Formula  System  Method  Remark  Result
amorphous InGaZnO4 with a low mass density of 5.24 g cm⁻³  O atom (neighbours Ga at 1.87 Å (which has 3 O), Ga at 2.01 Å (5 O), In at 2.02 Å (4 O); 3.29 Å from the defect) at an O vacancy (charge +1; the missing O was bonded to 1 Ga and 3 Zn; nearest metals Ga at 1.8 Å, Zn at 2.5 Å, Zn at 2.5 Å, Zn at 2.7 Å and Zn at 3.7 Å)  HSE06 on r²SCAN geometries  not checked against measurements; a learned potential made the glass; this form is never the stable one in HSE06  oxygen-17 isotropic hyperfine coupling (HFC) -54.0 MHz; smallest-magnitude ¹⁷O A-tensor principal component -44.5 MHz; intermediate-magnitude principal value of the ¹⁷O hyperfine tensor -45.5 MHz; principal ¹⁷O HFCC (largest in magnitude) -72.0 MHz
gas-phase dissociative electron attachment e⁻ + Al(SiMe3)Cl2 → AlCl2⁻ + SiMe3  -  ωB97M-V//ωB97X-D3(BJ)  not checked against measurements  thermodynamic threshold energy at 0 K 0.75 eV
gas-phase dissociation B(CF3)3⁺ (rearranged) → B(CF3)2⁺ (rearranged) + CF3  -  ωB97M-V//ωB97X-D3(BJ)  not checked against measurements; the ion is at best metastable  0 K dissociation energy -0.31 eV
Ru(dmbd)(CO) adsorbed on Ru/Si-terminated CsCl-type RuSi(110)  dmbd: 2,3-dimethylbutadiene  rev-vdW-DF2  -  shortest Ru-Si distance (adsorbate Ru, surface Si) 2.44 angstrom; shortest Ru_ads–Ru_surf distance 2.67 angstrom; shortest C-Ru distance (adsorbate C, surface Ru) 2.06 angstrom; longest Ru-C bond length in the adsorbate 2.21 angstrom; longest C-C bond length in the adsorbate 1.50 angstrom; d_C–O of the adsorbed species 1.19 angstrom
amorphous Al2O3 with 7.2 OH/nm²  methanesulfonic acid adsorbed, 1.11 nm² of surface per supercell  transition-state theory on ωB97M-V//r²SCAN+rVV10  not checked against measurements; one patch of a glass that a learned potential made; the slab has a lower form  k_B T² d ln k_des/dT for molecular desorption at 250 °C 1.37 eV; base-10 logarithm of the rate constant for desorption of the intact molecule in s⁻¹ at 150 °C 2.1; base-10 logarithm of the rate constant for desorption of the intact molecule in s⁻¹ at 250 °C 5.3; base-10 logarithm of the rate constant for desorption of the intact molecule in s⁻¹ at 350 °C 7.4; base-10 logarithm of the rate constant for desorption of the intact molecule in s⁻¹ at 450 °C 8.9
dissociation of adsorbed cyclo[CCHCHCHCH] into cyclo[CCCHCHCH]* and H* on Mo(111)  -  r²SCAN+rVV10//rev-vdW-DF2  not checked against measurements  Δ_rE for separately adsorbed species -0.84 eV
Si segregated at the Σ9 (114)[1-10] symmetric tilt grain boundary in fcc Ir  A = 1.25 nm² per solute  r²SCAN  only its sign was checked against measurements; the parted cell's thin grains changed as it relaxed  change in ideal work of separation per segregant atom, Rice-Wang thermodynamic model, segregant remaining at its as-fractured site (negative if embrittling) -0.36 eV; change in ideal work of separation per area, solute remaining where cleavage leaves it -0.05 J/m²
pseudomorphic Co overlayer on Pd(110)  -  r²SCAN+rVV10  this method missed its lab check on wetting; the program warned about an electronic state; the slab's magnetism may be an artefact; the reference is hcp Co, though this method puts fcc lower  differential formation energy per atom of monolayer 1, unstrained bulk metal reference (wetting if negative) 0.05 eV; surface energy change Δγ at 1 ML, with the film metal referenced to its bulk 0.08 J/m²